DFT results

formula & space group & theory & L* (CIELAB colour) & CIE a* & CIE b* & CIELAB chroma C* \\
\hline
monoclinic As3 W2 & P2$_{1}$/m, no. 11 & DFT (r2SCAN) & 73 & 1 & 0.00 & 1 \\